Computed values

a-TiSi2O6, reaction Ti-O + NH3 → Ti-NH2 + H-O of one molecule with one Ti-O bond, at one 1.82 Å bond picked for a low transition state, with the attacked Ti bonded to 4 O, and the leaving O to 2 Ti at an angle of 131° to the bond / r2SCAN+rVV10 (remark: a learned potential made the glass; other bonds change too) / ZPVE contribution to the reaction energy ΔEr (w.r.t. the gas-phase reactant and guest-free glass) 0.06 eV